Calculated properties

N12 predicts that Ca<sub>2</sub>Mg<sub>2</sub>PAsI<sub>2</sub> (P2/m) has a mean electron mass of 0.29 m_e.
DFT (LDA) predicts that MgZn4Se5 (I-4) has a mean electron mass of 0.11 m_e.
DFT-r2SCAN predicts that ordered K<sub>0.5</sub>Li<sub>0.5</sub>TaO<sub>3</sub> (Fm-3m) has a mean electron mass of 0.42 m_e.
r²SCAN+rVV10+SOC gives Pb<sub>3</sub>ZnSTe<sub>3</sub> (Amm2) a mean electron mass of 0.15 m_e.
WC predicts that Na2HgSiSSe3 (Cm) has a mean electron mass of 0.17 m_e.
DFT-r2SCAN predicts that Ca2ZrMnO6 (Fm-3m) (remark: not the ground state; doubtful) has a mean electron mass of 0.71 m_e.
TM gives Cs<sub>2</sub>AcLaSe<sub>2</sub>S<sub>2</sub> (P2/m) (remark: doubtful) a mean electron mass of 0.53 m_e.
mBEEF predicts that CsVOBr<sub>3</sub>Cl (P1) (remark: doubtful) has a mean electron mass of 5.05 m_e.